Computed values

With r2SCAN+rVV10, we obtain for trigonal BeErRbCl6 [No. 143] a formation energy per atom of -2.19 eV per atom.
Calculations on cubic Sn4Ru3Sb3 [No. 229] with r2SCAN+rVV10 yield a G of 88 GPa and an elastic modulus of 215 GPa.
With HSE, we obtain for Na2MgZrS4 [P2/m] a calculated minimum vertical gap between the valence and conduction bands of 1.98 eV.
With r²SCAN, we obtain for rhombohedral Ti4Li3O8 [No. 166] a density of 3.88 g/cc, a formation energy with respect to competing phases of 50 meV/atom, a crystal binding energy relative to isolated atoms of 6.01 eV per atom and a Fermi-level density of states of 0.08 per eV per atom.
With r2SCAN+D4, we obtain for alpha-GeS a bulk modulus B of 26 GPa. When it is measured, the bulk modulus is 40.7 GPa (alpha-SnS type).
Calculations on MgN2 [R-3m] (spin-orbit: if heavy) with anisotropic Eliashberg theory in r2SCAN yield a superconducting transition temperature from anisotropic Eliashberg theory in r2SCAN, including any correction for spin-orbit coupling of 3.5 K.
Calculations on cubic SiTe2 [No. 217] with HSE yield a calculated minimum vertical gap between the valence and conduction bands of 2.30 eV.
With PBE0, we obtain for cubic TaLuRa2O6 [No. 225] a net magnetic moment μ of 0.00 μB per atom.